According to r2SCAN, CeYCo6B4 (space group #191) (+1.5% equibiaxial strain in (0001)) (remark: doubtful) has an E_strained − E_unstrained of 5.216 meV atom⁻¹.
According to LDA, Ba2PCl (space group #166) (uniaxial strain ε = +1.5% along [1-100]) has an E_strained − E_unstrained of 1.021 meV atom⁻¹ and a uniaxial stress σ (positive in tension) of 0.708 GPa.